2H-AlN, Ge(Al)–O(N) complex, charge -1, spin 1/2, about C1 symmetry, nucleus: Al with 4 N at 1.88 to 1.90 Å, 5.15 Å from the atom with the most spin | DD-PBE0 on HSE06 geometries (remark: this charge is never the stable one; the isotropic part lacks core polarization) | isotropic ²⁷Al hyperfine coupling a 16.0 MHz | axial ²⁷Al hyperfine coupling b (A∥ = a + 2b) 0.96 MHz